Calculated properties

With DFT (PBEsol), we obtain for grain-boundary diffusion of Ti along the (10-11)[1-210] symmetric tilt boundary of hcp Ru (remark: the same calculation in r2SCAN missed its lab check) a segregation energy from the energetically most favorable site in bulk ruthenium (negative if exothermic) of -0.27 eV.